DFT results

Calculations on tetragonal KNa2AgO2 (I4mm) with DFT-PBEsol yield a B0 of 40 GPa. Calculations on L10 NiFe (P4/mmm) (+1.8% shear strain between [110] and [001]) with EAM (force field) (remark: without LO-TO splitting) yield a highest Γ-point phonon frequency of 520 1/cm.